SnGeSi(100) slab (space group Imm2), 8.3 Å film, hydrogen-capped by DFT (PBEsol) => surface formation energy with respect to the bulk and H2 molecules 0.290 J m⁻²
Pd4Se(001) slab (space group P-42_1c), 8.5 Å film by DFT (r2SCAN) => average nearest-neighbour interatomic distance 2.458 Å, vertical distance between the film's topmost and bottommost nuclei 7.039 Å, closest atom–atom distance 2.433 Å
D023 ZrAl3 (space group I4/mmm), (100) surface, 4.0 Å film by DFT (PBE) => workfunction 3.97 eV; vs measured: ZrAl3 (phase not stated): work function 3.31 eV (1400 K, approximate)
Zr3CN (space group R3c) by DFT (PBE) => mean density of states in a window of roughly ±0.4 eV centred on EF 0.618 states/eV per atom
Al6AsP2Sb3 (space group Cm) by PW91 => electron effective mass 0.14 m₀
CrNbHfN3(11-20) slab (space group P3m1), 9.5 Å film by DFT (PBE) (remark: doubtful) => average nearest-neighbour interatomic distance 2.024 Å, vertical distance between the film's topmost and bottommost nuclei 7.953 Å, closest atom–atom distance 1.826 Å
PtCu3(111) slab (space group Pm-3m), 8.5 Å film by PET-OMat-S (machine-learned potential) => E_surf 1.47 J m⁻²
wurtzite GaSb(11-20) slab, 4.4 Å film by SevenNet-0 (machine-learned potential) => E_surf 0.28 J m⁻²